First-principles data

r2SCAN+rVV10 predicts that lone Ir adatom on a suspended 1T-PtSe2 sheet, one layer thick, with a single Pt vacancy (remark: this method missed its lab check; the highest hop lies on one face, not in the crossing) has a transition-state energy relative to the isolated atom, for passage through the sheet of -5.75 eV, an energy relative to bulk Ir at the transition state for passing through of 1.83 eV and a relative energy of the pass-through transition state (zero: adatom on pristine sheet) of -1.92 eV.

r2SCAN on r2SCAN+rVV10 geometries predicts that the reaction Si-CH3 + H2O → Si-OH + CH4 of one molecule with one Si-CH3 bond in organosilicate glass (SiCOH) with one methyl group to three Si (modelled as Si30C10O55H30) (at one 1.83 Å bond picked for a low transition state, with the attacked Si bonded to 3 O and 1 C, and the leaving C to 3 H and 1 Si at angles of 109°, 111° and 113° to the bond) (remark: barely checked against measurements; the glass is a bond-switching model; probably about 0.2 eV too low, to judge by coupled cluster on molecules) has an E(TS) − E(free molecule) − E(empty glass) of 1.60 eV and an activation energy relative to the molecule's lowest-energy state next to the bond of 1.81 eV.

LAK on r2SCAN geometries predicts that an H atom (neighbours Zn at 1.63 Å (which has 3 O), In at 2.09 Å (5 O); nearest O at 2.49 and 2.63 Å) at interstitial H (charge -1; as H on metal; nearest metals Zn at 1.6 Å, In at 2.1 Å, In at 3.1 Å, In at 3.6 Å and Zn at 3.6 Å) in amorphous oxide of In and Zn in the atomic ratio 2:1 (remark: such values missed their lab check, which had only other elements; a learned potential made the glass; usually not the lowest form at this charge) has a ²H quadrupole coupling constant C_Q of 0.056 MHz and a ηQ of 0.39.

CCSD(T)//ωB97X-D3(BJ) predicts that gaseous Te(NH2) (name: amidotellurium) (remark: not checked against measurements) has a VIE of 8.18 eV, a vertical electron affinity (VEA) of 1.22 eV, an adiabatic EA of 1.61 eV and a VDE of the anion of 1.68 eV.

PBE0-D3(BJ) predicts that gaseous Si(NSi2H6)(OMe)3 (NSi2H6: disilylamido) has a molecular dipole moment of 1.73 D, an ε_HOMO of -7.58 eV, a calculated HOMO-LUMO separation of 7.35 eV, a ZPVE of 490.2 kJ/mol, a S°_298 of 547 J/(mol K) and a wavenumber of the strongest IR-active mode in the harmonic approximation of 940 cm⁻¹.

ωB97M-V//ωB97X-D3(BJ) gives the gas-phase dissociation Mo(iPrCp)2⁺ → Mo(iPrCp) + iPrCp⁺ (rearranged) (remark: not checked against measurements) a dissociation energy at 0 K of 7.02 eV.

ωB97M-V//ωB97X-D3(BJ) predicts that the gas-phase reaction e + SiH2FCl → SiHFCl + H⁺ + 2e (remark: not checked against measurements) has a thermochemical onset at 0 K of 17.45 eV.

r2SCAN+rVV10 predicts that the reaction HfI4 → HfI3* + I* at a full inhibitor layer of acetic acid (bound by AcOH → C2H3O2* + ½ H2; 6.7 per nm²), less one molecule per cell, on bare Cu(111) slab (in-plane cell area 1.48 nm²) (remark: not checked against measurements; from a constrained structure, not a true saddle; the inhibitors move aside, over an unknown barrier; the top may be a constrained point on the way into the layer) has a transition-state energy relative to the separated reactants of -0.18 eV and a ΔETS = ETS(with inhibitor) − ETS(without inhibitor), best site on each surface of 2.45 eV.

optB88-vdW//r2SCAN+rVV10 predicts that the reaction Ru(tmm)(CO)3 → C7H5O3Ru* + H* (by C-H scission; Ru(tmm)(CO)3 = tricarbonyl(trimethylenemethane)ruthenium) at a full inhibitor layer of acetylacetone (enol) (bound by Hacac → C5H7O2* + ½ H2; 3.3 per nm²), less one molecule per cell, on bare Mo(110) (1.54 nm² cell) (remark: not checked against measurements) has a transition-state energy relative to the separated reactants of 0.34 eV, a barrier height measured from the adsorbed state of 0.99 eV, a ΔETS = ETS(with inhibitor) − ETS(without inhibitor), best site on each surface of 4.62 eV and a reaction energy with the products still adsorbed, referenced to the separated reactants of -0.81 eV.

ωB97M-V//ωB97X-D3(BJ) gives the fragmentation of gaseous AlF2Br⁺ to AlFBr⁺ and a neutral F atom (remark: not checked against measurements) a dissociation energy at 0 K of 3.33 eV.

HSE predicts that B-doped wurtzite Al0.67Sc0.33N with B on 4.17% of cation sites (fully relaxed Al30Sc16B2N48 supercell, one special quasi-random structure) (remark: the same calculation in r2SCAN+rVV10 missed its lab check) has an ion-clamped dielectric constant perpendicular to c of 4.79 and an electronic dielectric constant along [0001] of 5.03.

transition-state theory on HSE06-D3(BJ)//r2SCAN+rVV10 predicts that the reaction Ru(dmbd)(CO)3 → Ru(dmbd)(CO)2* + CO (Ru(dmbd)(CO)3 = tricarbonyl(2,3-dimethylbutadiene)ruthenium) on OH-terminated amorphous TiO2 (4.1 OH nm⁻²) (A = 1.46 nm², P = 10 Pa) (remark: not checked against measurements; one patch of a glass that a learned potential made; with estimated vibrations) has an Arrhenius activation energy for product desorption into the gas phase at 250 °C of 0.28 eV and a log10 k in s⁻¹ for the product desorption step at 250 °C of 10.7.

RPBE//rev-vdW-DF2 predicts that D8m Mo5Si3 (remark: not checked against measurements) has a free energy of formation at 200 °C from harmonic phonons of -0.386 eV atom⁻¹, a free energy of formation at 300 °C from harmonic phonons of -0.386 eV atom⁻¹ and a free energy of formation at 400 °C from harmonic phonons of -0.386 eV atom⁻¹.

r2SCAN on r2SCAN+rVV10 geometries predicts that a C atom (bonded to 3 H and N; one of 8 alike) of intact adsorbed Ti(NMe2)4 on bare amorphous InGaZnO4 (coverage 0.86 per nm²) (remark: one small patch, and a learned potential made the glass; at best metastable, as a reacted form is lower) has an atoms-in-molecules (AIM) charge on C in the ground state of 0.29 e, a Bader atomic charge q(C) in the core-hole final state, hole charge counted of -0.80 e, an extra electrons in the adsorbate's Bader volumes with the core hole relative to the ground state (overestimate of charge transfer) of 0.14 and a range of initial-state C 1s core-level shifts among like atoms (max − min) of 0.49 eV.

r2SCAN+rVV10 predicts that adsorbed SnF4 on alpha-cristobalite SiO2(101), 4.9 single SiOH/nm² (not dissociated, surface concentration 0.61E14 cm-2) has a length of the shortest adsorbate-to-surface Sn-O bond of 2.23 Å, a shortest H-bond distance r(H···F), surface O-H donor of 1.70 Å and a largest Sn-F bond length change, adsorbed minus free molecule of 0.055 Å.

B2GP-PLYP-D3(BJ)//ωB97X-D3(BJ) gives gaseous Nb(SH)2 (name: bis(sulfanyl)niobium) (remark: not checked against measurements; spin-contaminated) a vertical electron affinity (VEA) of 1.09 eV.

GGA-PBEsol predicts that wurtzite GaN with Ca on 16.7% of the cation sites and Ta on 8.33% of the cation sites (stress-free, one quasi-random Ga36Ca8Ta4N48 cell) (remark: not checked against measurements) has a static dielectric constant perpendicular to c at fixed strain of 11.66 and a static dielectric constant along c at fixed strain of 13.25.

LAK + Landauer transport predicts that the 107° (3 1 -7)/(-1 -5 7) asymmetric grain boundary in C54-TiSi2 (a < b < c setting) (remark: the same calculation in r2SCAN missed its lab check on pure metals' clean boundaries; a form of nearly equal energy has another resistance) has a RA product of 1.96 fΩ m², a mean reflection coefficient for electrons of 54.4 % and an areal Landauer conductance of 0.2774 ×10¹⁵ S/m².

transition-state theory on HSE06-D3(BJ)//r2SCAN+rVV10 gives the reaction Mo(CO)5* + H2 → Mo(CO)4(H2)* + CO on amorphous Si3N4 with 4.3 NH2 and 4.3 NH per nm², carrying the product of Mo(CO)6 → Mo(CO)5* + CO (A = 1.16 nm², P = 10 Pa) (remark: not checked against measurements; its edge-sharing tetrahedra may be unusually reactive; one patch of a glass that a learned potential made; the ligand could probably leave far faster unaided; the slab has a lower form) a log10 of the net rate per site in s⁻¹ at 150 °C, ignoring competing reactions of -9.6, a log10 of the net rate per site in s⁻¹ at 250 °C, ignoring competing reactions of -6.6, a log10 of the net rate per site in s⁻¹ at 350 °C, ignoring competing reactions of -4.6 and a log10 of the net rate per site in s⁻¹ at 450 °C, ignoring competing reactions of -3.1.

transition-state theory on rev-vdW-DF2//r2SCAN+rVV10 gives the reaction Si3H8(g) → SiH(SiH3)2* + H* (dissociative adsorption) at the two atoms of one dimer (bare Si and bare Si) on clean Si(001)-(2×1) (in-plane supercell area 2.36 nm²) (remark: r2SCAN+rVV10 missed its lab check on barriers) a base-10 logarithm of the per-site rate (s⁻¹, per free site) of barrier crossing from the gas at 1 Torr and 400 °C of 3.4, a base-10 logarithm of the per-site rate (s⁻¹, per free site) of barrier crossing from the gas at 1 Torr and 600 °C of 2.8, a base-10 logarithm of the per-site rate (s⁻¹, per free site) of barrier crossing from the gas at 1 Torr and 800 °C of 2.5, a base-10 logarithm of the per-site rate (s⁻¹, per free site) of barrier crossing from the gas at 1 Torr and 1000 °C of 2.3, a log10 of the rate constant in s⁻¹ from the adsorbed state at 400 °C of 10.0 and a log10 of the rate constant in s⁻¹ from the adsorbed state at 600 °C of 10.5.

rev-vdW-DF2 gives an adlayer of MeCp on Rh(111) (1.01 nm² cell) (remark: not checked against measurements; a forced packing, past saturation) an adsorbate formation energy averaged over the layer, 4.0 nm⁻², with chemical potentials set by CH4(g) and H2(g) of 5.34 eV.

GGA-PBEsol gives randomly placed interstitial C atoms in CoSi (P213) (3.1 per 100 lattice sites) (remark: the interstitials may not be on their most stable site) a theoretical density of 6.74 g/cm3 and a relative volume difference from the pristine crystal with the same number of sites (uncertain by 0.5 percentage points or more) of 2.5 %.

r2SCAN-D4/SMD//B3LYP-D4 gives the reaction in which water, assisted by HF, cleaves the B–F bond of [B(OH)F2-F]⁻ in aqueous solution (explicit solvation by 3 extra waters, 1 molar etchant, dissociative channel) (remark: this method missed its lab check; no saddle was found, so a constrained structure stands in for it) a ΔG(separated reactants → transition state 2) for forming the B–O bond at 25 °C of 76.3 kJ/mol.

HSE predicts that oxygen vacancy in 3:1:1 amorphous In-Ga-Zn oxide (In:Ga:Zn cation ratio) (sample #4, 168 atoms) (remark: a learned potential made the glass; not checked against measurements; the highest saddle's energy is only estimated) has a long-range migration enthalpy Em from the ground-state site, q = +2 of 1.23 eV.